Computed values

HfTiN2 (Pmma) / PBEsol / room-temperature resistivity 21.6 μΩ-cm
rhombohedral C6Si5Ti (R3) / GFN1-xTB (tight binding) / calculated smallest valence-to-conduction band gap at the same k-point 1.071 eV